Crystal  Symmetry  Theory  Remark  Energy of mixing from Sr4In6O12Te and Cd4In6O12Te in the I-43m structure [meV/atom]
Sr2Cd2In6O12Te  No. 42  DFT-PBEsol  doubtful: the cell and its end members may not have kept one structure  -0.498